Relaxed structures from a DFT study of CH on S's site in free-standing monolayer 1T-PtS2

They can include metastable forms and reference structures, such as a clean host or a free molecule. Learned potentials proposed many of the starting structures, and made any amorphous part.

A slab (CHPt25S49, net moment 1 μB), relaxed in HSE06:
76
Lattice="17.6268 0 0 -8.8134 15.2653 0 0 0 18" pbc="T T F"
S 1.763 1.017 7.404
S 15.842 1.006 7.383
S -0.001 4.098 7.381
S 5.29 1.03 7.504
S 8.808 1.029 7.533
S 12.326 1.027 7.49
S 3.556 4.097 7.488
S 14.084 4.081 7.498
S -1.777 7.131 7.489
S 1.778 7.136 7.496
S -3.538 10.176 7.532
S -0.005 10.181 7.513
S 3.531 10.174 7.532
S -5.298 13.222 7.504
S -1.771 13.235 7.515
S 1.757 13.233 7.513
S 5.286 13.212 7.497
S 8.807 13.189 7.488
S 7.052 4.072 7.563
S 10.575 4.073 7.557
S 5.29 7.124 7.56
S 8.814 7.123 7.576
S 12.337 7.124 7.556
S 7.052 10.174 7.56
S 10.576 10.174 7.563
Pt -1.684 3.009 8.617
Pt 3.505 0.012 8.692
Pt 7.04 0.006 8.742
Pt 10.579 0.004 8.737
Pt 14.11 0.003 8.677
Pt -0.014 0.091 8.656
Pt 1.675 3.02 8.655
Pt 5.263 3.055 8.749
Pt 12.366 3.051 8.738
Pt -3.51 6.085 8.737
Pt 0.002 6.099 8.676
Pt 3.511 6.098 8.748
Pt -1.765 9.156 8.736
Pt 1.759 9.159 8.739
Pt -3.535 12.219 8.742
Pt -0.005 12.216 8.738
Pt 3.524 12.216 8.739
Pt 7.051 12.228 8.749
Pt 10.563 12.232 8.749
Pt 8.813 3.052 8.778
Pt 7.045 6.104 8.79
Pt 10.581 6.103 8.789
Pt -5.287 9.16 8.777
Pt 5.284 9.162 8.775
Pt 8.812 9.165 8.79
C 0.128 1.96 9.529
S 3.448 2.04 9.912
S 14.194 2.025 9.902
S -1.706 5.016 9.902
S 1.715 5.04 9.911
S -0.003 8.116 9.942
S -7.092 14.311 9.913
S -3.555 14.265 9.948
S 3.547 14.264 9.943
S 7.07 14.312 9.912
S 7.034 2.03 9.983
S 10.606 2.032 9.973
S 5.261 5.08 9.987
S 8.815 5.084 10.012
S 12.366 5.073 9.987
S -3.507 8.118 9.973
S 3.504 8.139 9.983
S 7.043 8.146 10.011
S 10.581 8.142 10.012
S -5.29 11.211 9.984
S -1.767 11.194 9.963
S 1.756 11.199 9.965
S 5.28 11.214 9.983
S 8.808 11.222 9.987
S -0.002 14.252 9.963
H 0.056 2.002 10.619

A slab (CHPt25S49, net moment 1 μB), relaxed in HSE06:
76
Lattice="17.6268 0 0 -8.8134 15.2653 0 0 0 18" pbc="T T F"
S 1.774 1 7.383
S 15.851 1.01 7.403
S -0.009 4.09 7.382
S 5.29 1.02 7.49
S 8.808 1.023 7.534
S 12.326 1.024 7.505
S 3.532 4.075 7.498
S 14.059 4.09 7.489
S -1.788 7.129 7.497
S 1.766 7.125 7.49
S -3.542 10.168 7.533
S -0.005 10.174 7.514
S 3.527 10.17 7.534
S -5.297 13.205 7.497
S -1.768 13.227 7.514
S 1.76 13.228 7.516
S 5.286 13.215 7.505
S 8.809 13.182 7.489
S 7.041 4.067 7.558
S 10.563 4.066 7.565
S 5.28 7.117 7.558
S 8.802 7.117 7.579
S 12.325 7.118 7.561
S 7.04 10.168 7.565
S 10.564 10.168 7.561
Pt 1.674 3.003 8.618
Pt 10.575 -0.001 8.743
Pt 14.111 0.005 8.693
Pt 0.003 0.084 8.656
Pt -1.687 3.013 8.655
Pt 5.251 3.045 8.738
Pt -0.013 6.092 8.677
Pt 3.5 6.078 8.738
Pt 14.104 6.091 8.749
Pt 1.754 9.149 8.737
Pt -1.77 9.152 8.74
Pt -3.535 12.21 8.74
Pt -0.006 12.209 8.74
Pt 3.524 12.212 8.743
Pt 10.565 12.222 8.749
Pt -5.307 15.262 8.677
Pt -1.776 15.263 8.738
Pt 8.803 3.045 8.779
Pt 12.352 3.049 8.75
Pt 7.035 6.097 8.79
Pt 10.571 6.098 8.792
Pt 5.276 9.154 8.779
Pt 8.804 9.158 8.792
Pt 12.332 9.155 8.777
Pt 7.053 12.226 8.75
C -0.138 1.955 9.528
S 3.423 2.018 9.903
S 14.167 2.033 9.913
S -1.726 5.033 9.912
S 1.696 5.009 9.902
S -0.008 8.109 9.943
S -7.081 14.306 9.912
S -3.558 14.257 9.943
S 3.544 14.259 9.949
S 7.081 14.305 9.913
S 7.009 2.025 9.975
S 10.581 2.023 9.985
S 5.25 5.067 9.988
S 8.801 5.078 10.014
S 12.355 5.073 9.989
S -3.515 8.132 9.984
S 3.496 8.111 9.974
S 7.035 8.136 10.014
S 10.574 8.14 10.013
S -5.291 11.208 9.984
S -1.767 11.192 9.966
S 1.756 11.188 9.965
S 5.28 11.205 9.985
S 8.808 11.216 9.989
S -0.01 14.245 9.965
H -0.063 1.998 10.618

A slab (CHPt25S49, charge -1), relaxed in HSE06:
76
Lattice="17.6268 0 0 -8.8134 15.2653 0 0 0 18" pbc="T T F"
S 1.772 1.008 7.429
S 15.85 1.009 7.432
S -0.003 4.084 7.429
S 5.302 1.031 7.537
S 12.321 1.031 7.54
S 3.604 4.117 7.501
S 14.021 4.115 7.507
S -1.786 7.129 7.539
S 1.781 7.129 7.538
S -0.002 10.173 7.549
S 8.811 13.138 7.507
S -5.295 13.207 7.539
S -1.767 13.23 7.548
S 1.763 13.23 7.549
S 5.291 13.208 7.54
S 8.812 1.033 7.579
S 7.06 4.077 7.614
S 10.564 4.077 7.616
S 5.298 7.129 7.614
S 8.812 7.123 7.638
S 12.325 7.128 7.616
S -3.542 10.167 7.58
S 3.537 10.168 7.579
S 7.05 10.164 7.616
S 10.573 10.163 7.616
Pt 3.51 0.006 8.714
Pt 14.113 0.007 8.717
Pt -0.002 0.086 8.666
Pt -1.689 3.008 8.666
Pt 1.685 3.008 8.661
Pt -0.002 6.089 8.715
Pt 7.044 0.001 8.78
Pt 10.579 0.001 8.781
Pt 5.269 3.05 8.79
Pt 8.811 3.049 8.833
Pt 12.354 3.049 8.793
Pt -3.517 6.091 8.793
Pt 3.513 6.092 8.79
Pt 7.044 6.102 8.848
Pt 10.578 6.102 8.85
Pt -5.288 9.159 8.834
Pt -1.764 9.153 8.781
Pt 1.76 9.153 8.78
Pt 5.284 9.159 8.833
Pt 8.811 9.163 8.85
Pt -7.059 12.227 8.793
Pt -3.532 12.214 8.781
Pt -0.002 12.211 8.774
Pt 3.527 12.215 8.781
Pt 7.055 12.227 8.793
C 0 2.035 9.478
S 3.443 2.03 9.93
S 14.18 2.029 9.935
S -1.72 5.021 9.933
S 1.717 5.019 9.93
S -7.088 14.319 9.933
S 7.084 14.318 9.935
S 7.031 2.013 10.035
S 10.591 2.013 10.037
S 5.256 5.07 10.033
S 12.366 5.07 10.036
S -3.5 8.136 10.037
S -0.002 8.113 9.983
S 3.496 8.136 10.036
S -5.28 11.219 10.037
S -1.76 11.196 10.004
S 1.756 11.196 10.004
S 5.276 11.218 10.037
S 8.811 11.227 10.036
S -0.002 14.241 10.004
S -3.551 14.26 9.983
S 3.547 14.26 9.985
S 8.811 5.076 10.073
S 7.039 8.145 10.073
S 10.583 8.145 10.074
H 0.006 2.04 10.571

A slab (CHPt25S49, charge +1), relaxed in r2SCAN+rVV10:
76
Lattice="17.6178 0 0 -8.8089 15.2574 0 0 0 18" pbc="T T F"
S 1.783 0.984 7.311
S 15.862 1.02 7.341
S -0.017 4.105 7.309
S 5.285 1.013 7.417
S 12.337 1.023 7.435
S 14.093 4.073 7.44
S -1.781 7.131 7.428
S 1.759 7.122 7.416
S -0.002 10.174 7.448
S -5.286 13.201 7.429
S -1.761 13.221 7.448
S 1.765 13.225 7.447
S 5.292 13.224 7.436
S 8.812 13.219 7.44
S 8.81 1.02 7.459
S 3.484 4.045 7.46
S 7.032 4.059 7.48
S 10.567 4.06 7.487
S 5.27 7.112 7.48
S 8.799 7.114 7.495
S 12.33 7.111 7.484
S -3.532 10.167 7.464
S 3.527 10.171 7.459
S 7.038 10.173 7.487
S 10.561 10.174 7.484
Pt 1.674 3.002 8.55
Pt -0.013 6.099 8.634
Pt -5.296 15.249 8.635
Pt 7.04 0 8.686
Pt 10.578 0.004 8.69
Pt 14.115 0.012 8.656
Pt 0.026 0.11 8.654
Pt -1.652 3.019 8.653
Pt 5.239 3.042 8.682
Pt 8.801 3.046 8.72
Pt 12.356 3.053 8.696
Pt -3.515 6.089 8.702
Pt 3.493 6.068 8.682
Pt 7.03 6.093 8.729
Pt 10.567 6.095 8.731
Pt 1.758 9.148 8.686
Pt -1.765 9.153 8.693
Pt 5.276 9.15 8.72
Pt 8.801 9.155 8.731
Pt 12.328 9.152 8.719
Pt -7.054 12.22 8.702
Pt -3.527 12.204 8.694
Pt 0.002 12.207 8.694
Pt 3.53 12.21 8.69
Pt 7.06 12.225 8.696
C -0.281 1.871 9.595
S 3.41 2.014 9.882
S 7.003 2.034 9.932
S 10.583 2.033 9.946
S 14.155 2.039 9.906
S -1.718 5.047 9.91
S 1.688 4.999 9.881
S -3.516 8.126 9.946
S -0.001 8.108 9.918
S 3.502 8.099 9.932
S -5.292 11.2 9.947
S -1.761 11.189 9.941
S 1.767 11.184 9.934
S 5.29 11.2 9.946
S -0.001 14.247 9.934
S -7.059 14.297 9.91
S -3.55 14.254 9.918
S 3.553 14.257 9.919
S 7.08 14.289 9.906
S 5.247 5.064 9.954
S 8.797 5.079 9.973
S 12.348 5.076 9.958
S 7.035 8.13 9.972
S 10.567 8.135 9.97
S 8.808 11.207 9.958
H -0.246 1.892 10.691

A slab (CHPt25S49, charge +1), relaxed in rev-vdW-DF2:
76
Lattice="17.756 0 0 -8.878 15.3771 0 0 0 18" pbc="T T F"
S 1.808 0.99 7.315
S -0.014 4.147 7.315
S 5.332 1.024 7.435
S 15.996 1.034 7.354
S -1.793 7.191 7.443
S 1.778 7.181 7.435
S -5.323 13.304 7.443
S 8.884 1.033 7.484
S 12.441 1.035 7.457
S 3.516 4.08 7.483
S 7.091 4.093 7.511
S 10.651 4.093 7.515
S 14.202 4.109 7.457
S 5.314 7.17 7.511
S 8.867 7.17 7.525
S 12.425 7.168 7.506
S -3.557 10.248 7.483
S 0.003 10.257 7.467
S 3.56 10.253 7.484
S 7.095 10.253 7.516
S 10.644 10.252 7.506
S -1.769 13.327 7.467
S 1.785 13.332 7.468
S 5.341 13.332 7.457
S 8.883 13.32 7.457
Pt 1.67 3.015 8.568
Pt -0.011 6.15 8.648
Pt -5.333 15.368 8.647
Pt 7.099 0.002 8.707
Pt 10.667 0.007 8.712
Pt 14.236 0.018 8.675
Pt 0.039 0.115 8.661
Pt -1.657 3.051 8.662
Pt 5.278 3.066 8.706
Pt 8.873 3.071 8.749
Pt 12.459 3.08 8.718
Pt -3.54 6.139 8.719
Pt 3.519 6.114 8.706
Pt -1.775 9.227 8.711
Pt 1.776 9.223 8.707
Pt 5.32 9.224 8.749
Pt 12.427 9.225 8.74
Pt -7.107 12.318 8.719
Pt -3.55 12.302 8.711
Pt 0.007 12.306 8.713
Pt 3.564 12.31 8.712
Pt 7.121 12.326 8.718
Pt 7.086 6.142 8.76
Pt 10.652 6.144 8.758
Pt 8.871 9.228 8.758
C -0.227 1.92 9.581
S 3.432 2.026 9.897
S 14.279 2.061 9.921
S 1.696 5.034 9.897
S -1.727 5.09 9.922
S 0.001 8.174 9.935
S -7.109 14.412 9.922
S -3.574 14.367 9.934
S 3.589 14.374 9.937
S 7.149 14.412 9.921
S 7.058 2.049 9.956
S 10.673 2.05 9.971
S 5.285 5.102 9.981
S 8.869 5.12 10.002
S 12.45 5.119 9.981
S -3.539 8.191 9.962
S 3.528 8.164 9.956
S 7.093 8.196 10.002
S 10.654 8.201 9.994
S -5.33 11.292 9.962
S -1.771 11.28 9.958
S 1.785 11.276 9.954
S 5.336 11.294 9.971
S 8.883 11.299 9.981
S 0.004 14.361 9.954
H -0.195 1.936 10.685

A slab (CHPt25S49, net moment 1 μB), relaxed in rev-vdW-DF2:
76
Lattice="17.756 0 0 -8.878 15.3771 0 0 0 18" pbc="T T F"
S 1.796 1.008 7.372
S 15.988 1.027 7.394
S -0.003 4.143 7.36
S 5.335 1.033 7.489
S 8.882 1.038 7.536
S 12.431 1.038 7.502
S 3.574 4.114 7.493
S 14.167 4.125 7.482
S -1.795 7.19 7.484
S 1.789 7.186 7.483
S -3.561 10.248 7.527
S 0.003 10.257 7.507
S 3.564 10.25 7.532
S -5.328 13.307 7.491
S -1.773 13.33 7.509
S 1.783 13.333 7.511
S 5.338 13.32 7.502
S 8.88 13.273 7.478
S 7.103 4.098 7.567
S 10.648 4.097 7.569
S 5.328 7.175 7.563
S 8.873 7.17 7.582
S 12.421 7.173 7.557
S 7.099 10.244 7.565
S 10.648 10.243 7.557
Pt 1.667 3.024 8.633
Pt 3.539 0 8.693
Pt 14.232 0.014 8.707
Pt 0.021 0.092 8.672
Pt -1.668 3.048 8.665
Pt -0.005 6.15 8.685
Pt 7.097 0.003 8.756
Pt 10.665 0.006 8.76
Pt 5.289 3.07 8.76
Pt 8.876 3.071 8.806
Pt 12.459 3.076 8.767
Pt -3.537 6.138 8.76
Pt 3.528 6.125 8.756
Pt 7.092 6.144 8.816
Pt 10.656 6.145 8.813
Pt -5.326 9.226 8.792
Pt -1.774 9.227 8.752
Pt 1.776 9.225 8.752
Pt 5.322 9.225 8.801
Pt 8.875 9.228 8.812
Pt -7.107 12.315 8.764
Pt -3.553 12.305 8.754
Pt 0.004 12.306 8.754
Pt 3.561 12.309 8.759
Pt 7.115 12.32 8.767
C -0.07 1.99 9.536
S 3.442 2.038 9.936
S 14.299 2.057 9.945
S 1.707 5.05 9.934
S -1.723 5.075 9.941
S -7.126 14.414 9.945
S 7.149 14.417 9.947
S 7.068 2.041 10.019
S 10.677 2.042 10.027
S 5.289 5.107 10.03
S 12.459 5.116 10.028
S -3.53 8.192 10.013
S 0 8.178 9.977
S 3.525 8.178 10.014
S -5.322 11.295 10.017
S -1.771 11.28 9.999
S 1.778 11.278 10
S 5.327 11.296 10.025
S 8.882 11.302 10.026
S -3.576 14.366 9.98
S 0.002 14.356 10.001
S 3.585 14.371 9.983
S 8.875 5.119 10.06
S 7.094 8.2 10.057
S 10.66 8.203 10.051
H -0.057 2.007 10.64

A slab (CHPt25S49, charge -1), relaxed in rev-vdW-DF2:
76
Lattice="17.756 0 0 -8.878 15.3771 0 0 0 18" pbc="T T F"
S 1.79 1.016 7.405
S 15.966 1.016 7.403
S 0 4.117 7.403
S 5.343 1.039 7.522
S 12.413 1.039 7.52
S 3.629 4.145 7.484
S 14.128 4.145 7.483
S -1.796 7.183 7.521
S 1.796 7.183 7.521
S 0 10.25 7.533
S 8.878 13.239 7.486
S -5.331 13.306 7.523
S -1.777 13.328 7.534
S 1.777 13.327 7.533
S 5.331 13.306 7.521
S 8.878 1.04 7.562
S 7.112 4.106 7.595
S 10.644 4.107 7.595
S 5.337 7.181 7.595
S 8.878 7.176 7.618
S 12.419 7.182 7.595
S -3.564 10.244 7.563
S 3.564 10.244 7.563
S 7.103 10.24 7.596
S 10.653 10.241 7.597
Pt 3.538 0.008 8.717
Pt 14.218 0.008 8.715
Pt 0 0.09 8.664
Pt -1.698 3.03 8.662
Pt 1.697 3.03 8.663
Pt 0 6.136 8.715
Pt 7.097 0.001 8.785
Pt 10.659 0.002 8.784
Pt 5.308 3.072 8.794
Pt 8.878 3.073 8.834
Pt 12.448 3.072 8.792
Pt -3.539 6.137 8.793
Pt 3.539 6.137 8.793
Pt 7.098 6.148 8.848
Pt 10.658 6.148 8.848
Pt -5.325 9.228 8.835
Pt -1.774 9.221 8.784
Pt 1.774 9.221 8.784
Pt 5.325 9.228 8.834
Pt 8.878 9.232 8.849
Pt -7.109 12.32 8.795
Pt -3.555 12.305 8.785
Pt 0 12.302 8.779
Pt 3.555 12.305 8.784
Pt 7.109 12.32 8.794
C -0.001 2.051 9.492
S 14.291 2.048 9.95
S -1.73 5.052 9.95
S 3.465 2.048 9.952
S 1.73 5.053 9.951
S 0 8.172 10.007
S -1.771 11.279 10.029
S 1.772 11.279 10.029
S 0 14.348 10.029
S -7.144 14.428 9.952
S -3.576 14.366 10.009
S 3.576 14.367 10.007
S 7.142 14.428 9.951
S 7.083 2.031 10.059
S 10.673 2.031 10.057
S 5.297 5.109 10.056
S 8.878 5.116 10.092
S 12.459 5.108 10.055
S -3.525 8.194 10.058
S 3.525 8.194 10.058
S 7.093 8.206 10.093
S 10.662 8.206 10.093
S -5.32 11.303 10.06
S 5.32 11.303 10.058
S 8.878 11.311 10.057
H -0.002 2.051 10.597
